DFT results

With PBE, we obtain for LiF3 [I-4m2] a computed band-gap energy of 1.8 eV.

With r2SCAN+U, we obtain for NiVF6 [R-3] an average volume per atom of 12 Å³/atom.

With r2SCAN, we obtain for TiBe [Cmcm] an average volume per atom of 13 Å³/atom.

With r2SCAN, we obtain for NaCu6As3 [P31m] an average volume per atom of 18 Å³/atom.

With PBE, we obtain for BaCa2FeTe4Br [I4/mcm] a computed smallest direct gap of 0.43 eV.

Calculations on Tl2Cu3O4 [I4/mmm] with r2SCAN yield an average volume per atom of 17 Å³/atom.

Calculations on KNaTa2O6 [R-3] with r2SCAN yield an enthalpy of formation of -2.9 eV per atom.

With r2SCAN, we obtain for Li8SnSi [C2/m] an enthalpy of formation of -0.3 eV per atom.

Calculations on LiSi2B [P42/mnm] with r2SCAN yield an enthalpy of formation of 0.0 eV per atom.

With r2SCAN+rVV10, we obtain for LaAgGa2 [Cmcm] (no spin) an enthalpy of formation of -0.5 eV per atom.

Calculations on Li2CuN [P63/mmc] with r2SCAN+rVV10 yield a magnetization M of 0.0 μ_B/atom.

With r2SCAN, we obtain for NiPd4Cu3 [Im-3m] a density ρ of 10.64 g/cm3.

Calculations on Ti2NiIr [I4/mmm] with r2SCAN yield a density ρ of 10.18 g/cm3, a signed distance to the hull of all other phases (positive above) of 30 meV per atom, a cohesive energy of 5.96 eV per atom and an electronic density of states at the Fermi level N(E_F) of 0.88 per eV per atom.

With r2SCAN, we obtain for P2-type NaCoO2 a density ρ of 5.07 g/cm3, a signed distance to the hull of all other phases (positive above) of 13 meV per atom and a cohesive energy of 4.44 eV per atom.

With r2SCAN+U, we obtain for Sr2FeO2(BO3) [Ima2] an enthalpy of formation of -2.7 eV per atom.

Calculations on Li6MgPb2 [P3m1] (no spin) with r2SCAN yield an enthalpy of formation of -0.4 eV per atom.

Calculations on Tl2CdSiSe4 [I-42m] with HSEsol yield a magnetization M of 0.0 μ_B/atom.

Calculations on ZrB12 [Fm-3m] with r2SCAN yield a magnetization M of 0.0 μ_B/atom.

With DD-RSH-CAM with spin-orbit coupling, we obtain for CsLiHg2Br6 [P1] a computed lowest direct band-to-band transition energy minus band gap in DD-RSH-CAM of 0.00 eV.

With r2SCAN+U, we obtain for YTiF6 [Immm] an average volume per atom of 18 Å³/atom.

Calculations on Dy2O3 [R-3c] with r2SCAN (remark: 4f moments left out) yield a magnetization M of 0.0 μ_B/atom.

With PBE, we obtain for Y2AuIn [P4/mmm] a density ρ of 8.07 g/cm3, a cohesive energy of 4.13 eV per atom and an electronic density of states at the Fermi level N(E_F) of 0.65 per eV per atom.

Calculations on BiSb [Imm2] with r2SCAN+D4 yield an average volume per atom of 33 Å³/atom.

With r2SCAN, we obtain for CaCr4Al8 [I4/mmm] a density ρ of 3.58 g/cm3, a signed distance to the hull of all other phases (positive above) of 6 meV per atom, a cohesive energy of 3.69 eV per atom and an electronic density of states at the Fermi level N(E_F) of 0.23 per eV per atom.